Simulation summary

Formula; Functional; Remark; Result
Mo(C6H6)2* → Mo(C6H6)* + C6H6* on Mo(110); rev-vdW-DF2; "this method missed its lab check; the path may rise further; only an estimate, as no saddle converged"; "activation barrier from the adsorbed reactant 0.06 eV; energy of the transition state relative to the gas-phase reactant -1.97 eV"
a vacancy of Se beside a vacancy of Se in the same plane in free-standing monolayer SnSe (puckered); r2SCAN+rVV10+SOC; "one charge is never the lowest in HSE06 (negative U); an unsure charge correction; such values missed their lab check"; "transition level above valence band (-1/-2) 0.95 eV; transition level below conduction band (-1/-2) 0.35 eV; transition level relative to the vacuum level (-1/-2) -3.69 eV"